Simulation summary

## amorphous InGaZnO4 of low density (4.75 g/cm³), O atom (bonded to 2 In and 1 Ga; 3.31 Å from the defect) at interstitial H (charge +1; as a hydroxyl; nearest metals Zn at 2.6 Å, Zn at 2.6 Å and In at 3.1 Å)
r²SCAN results
remark: not checked against measurements; a learned potential made the glass; without the cell's charged background, about 0.2 eV higher per unit of positive charge; with the core hole its sign may differ
O 1s XPS binding energy shift (initial-state approximation) referenced to the mean of all O sites in the defect-free film: 0.25 eV
initial-state O 1s core-level binding energy shift relative to the same atom in the defect-free structure: 0.15 eV